Nb3Ta (#225) was studied in G₀W₀@r²SCAN, where its hot-electron lifetime at 2 eV (G0W0) equals 7.2 fs, its hot-electron inelastic mean free path at 2 eV calculated with G0W0 equals 4.7 nm, its hot-electron inelastic mean free path at 5 eV calculated with G0W0 equals 0.8 nm, its G0W0 hole lifetime at 2 eV equals 3.1 fs and its inelastic scattering length of holes at 2 eV in the G0W0 approximation equals 1.3 nm.

Ni3Sn4 (C2/m) was studied in G₀W₀@r²SCAN, where its hot-electron lifetime at 2 eV (G0W0) equals 10.2 fs, its hot-electron inelastic mean free path at 2 eV calculated with G0W0 equals 9.6 nm, its hot-electron inelastic mean free path at 5 eV calculated with G0W0 equals 2.8 nm, its G0W0 hole lifetime at 2 eV equals 5.5 fs and its inelastic scattering length of holes at 2 eV in the G0W0 approximation equals 0.5 nm.